[r2SCAN meta-GGA] amorphous InGaZnO4 (cooled at 3 K/ps), Zn atom (bonded to 4 O; 3.57 Å from the defect) at an O vacancy (charge 0; the missing O was bonded to 2 In and 1 Zn; nearest metals Zn at 1.6 Å, In at 1.9 Å, In at 1.9 Å, Ga at 3.3 Å and Zn at 3.6 Å) (remark: not checked against measurements; a learned potential made the glass; with the core hole its sign may differ): initial-state Zn 1s binding-energy shift (relative to its element's mean in the defect-free film) = 0.54 eV, initial-state Zn 1s binding-energy shift (relative to the same atom without the defect) = -0.01 eV